We ran DFT-r2SCAN on an In atom (bonded to 5 O; 2.63 Å from the defect) at interstitial H (charge +1; as a hydroxyl; nearest metals In at 2.6 Å, In at 2.7 Å, Zn at 2.9 Å, In at 2.9 Å and In at 3.1 Å) in amorphous oxide with a metal composition of In:Ga:Zn = 3:1:1 (remark: not checked against measurements; a learned potential made the glass; without the cell's charged background, about 0.2 eV higher per unit of positive charge; with the core hole its sign may differ) and found that its initial-state contribution to the In 1s binding energy shift from the average over In atoms in the defect-free film is 0.11 eV and its initial-state In 1s core-level binding energy shift relative to the same atom in the defect-free structure is 0.29 eV.
We ran DFT-r2SCAN on an In atom (bonded to 5 O; to 6 O without the defect; 2.17 Å from the defect) at an O vacancy (charge 0; the missing O was bonded to 4 In; nearest metals In at 1.9 Å, In at 2.1 Å, In at 2.2 Å, In at 2.6 Å and In at 3.6 Å) in amorphous In-Ga oxide (In:Ga = 2:1) (remark: not checked against measurements; a learned potential made the glass; it may ionize in a larger cell; with the core hole its sign may differ) and found that its initial-state contribution to the In 1s binding energy shift from the average over In atoms in the defect-free film is 0.23 eV and its initial-state In 1s core-level binding energy shift relative to the same atom in the defect-free structure is 0.44 eV.
When an In atom (with a share of the trapped electrons; neighbours O at 2.15, 2.17, 2.24 and 2.28 Å; nearest metal In at 3.05 Å; 2.03 Å from the defect) at an O vacancy (charge 0; the missing O was bonded to 4 In; nearest metals In at 2.0 Å, In at 2.0 Å, In at 2.5 Å, In at 3.0 Å and Zn at 3.4 Å) in amorphous oxide with a metal composition of In:Ga:Zn = 10:1:1 is calculated with DFT-r2SCAN (remark: not checked against measurements; a learned potential made the glass; it may ionize in a larger cell; with the core hole its sign may differ), the initial-state contribution to the In 1s binding energy shift from the average over In atoms in the defect-free film is 0.32 eV and the initial-state In 1s core-level binding energy shift relative to the same atom in the defect-free structure is 0.13 eV.
We ran DFT-r2SCAN on an In atom (neighbours O at 2.05, 2.11, 2.19, 2.21, 2.27 and 2.39 Å; nearest metal Ga at 2.99 Å) in amorphous oxide with a metal composition of In:Ga:Zn = 1:3:2 (no defects, quench #2) (remark: not checked against measurements; a learned potential made the glass) and found that its initial-state contribution to the In 1s binding energy shift from the average over In atoms in the defect-free film is -0.31 eV.
When an In atom (bonded to 5 O and 1 H; to 5 O without the defect; 1.80 Å from the defect) at interstitial H (charge -1; as H on metal; nearest metals Ga at 1.6 Å, In at 1.8 Å, Ga at 3.3 Å, In at 3.3 Å and In at 3.5 Å) in amorphous ternary oxide containing indium and gallium in a mole ratio of 1 to 1 is calculated with DFT-r2SCAN (remark: not checked against measurements; a learned potential made the glass; usually not the lowest form at this charge; includes a lasting rearrangement of the glass; without the cell's charged background, about 0.2 eV higher per unit of positive charge; with the core hole its sign may differ), the initial-state contribution to the In 1s binding energy shift from the average over In atoms in the defect-free film is -0.37 eV and the initial-state In 1s core-level binding energy shift relative to the same atom in the defect-free structure is -0.32 eV.
We ran DFT-r2SCAN on an In atom (with a share of the trapped electrons; neighbours O at 2.12, 2.13, 2.14 and 2.18 Å; nearest metal In at 3.08 Å; 1.67 Å from the defect) at an O vacancy (charge 0; the missing O was bonded to 2 In and 1 Ga; nearest metals In at 1.7 Å, In at 1.8 Å, Ga at 2.4 Å, Ga at 3.5 Å and In at 3.7 Å) in amorphous InGaZnO4 (cooled at 270 K/ps) (remark: not checked against measurements; a learned potential made the glass; includes a lasting rearrangement of the glass; with the core hole its sign may differ) and found that its initial-state contribution to the In 1s binding energy shift from the average over In atoms in the defect-free film is 0.30 eV and its initial-state In 1s core-level binding energy shift relative to the same atom in the defect-free structure is 0.83 eV.
When an In atom (with a share of the trapped electrons; neighbours O at 2.15, 2.17, 2.28 and 2.40 Å; nearest metal In at 2.83 Å; 1.9 Å from the defect) at an O vacancy (charge 0; the missing O was bonded to 3 In; nearest metals In at 1.8 Å, In at 1.9 Å, In at 2.7 Å, Zn at 3.0 Å and Zn at 3.3 Å) in amorphous In-Zn oxide (In:Zn = 1:1) is calculated with DFT-r2SCAN (remark: not checked against measurements; a learned potential made the glass; with the core hole its sign may differ), the initial-state contribution to the In 1s binding energy shift from the average over In atoms in the defect-free film is 0.69 eV and the initial-state In 1s core-level binding energy shift relative to the same atom in the defect-free structure is 0.22 eV.
When an In atom (bonded to 5 O; 3.95 Å from the defect) at an O vacancy holding one H (charge +1; as H on metal; the missing O was bonded to 3 In; nearest metals In at 2.0 Å, In at 2.1 Å, In at 2.2 Å, In at 3.7 Å and In at 3.7 Å) in amorphous ternary oxide containing indium and gallium in a mole ratio of 3 to 1 is calculated with DFT-r2SCAN (remark: not checked against measurements; a learned potential made the glass; without the cell's charged background, about 0.2 eV higher per unit of positive charge; with the core hole its sign may differ), the initial-state contribution to the In 1s binding energy shift from the average over In atoms in the defect-free film is 0.10 eV and the initial-state In 1s core-level binding energy shift relative to the same atom in the defect-free structure is 0.07 eV.